Computed values

LDA gives Na2Au2Ba2Te3Se [P1] (remark: doubtful: it includes the strain energy of another functional's geometry) an energy relative to the composition-weighted average of NaAuBaSe2 and NaAuBaTe2 in their P2/c forms of 2.753 meV/atom.

LDA predicts that NaAuBaTeSe [P2, No. 3] (remark: doubtful: it includes the strain energy of another functional's geometry) has an energy relative to the composition-weighted average of NaAuBaSe2 and NaAuBaTe2 in their P2/c forms of 6.229 meV/atom.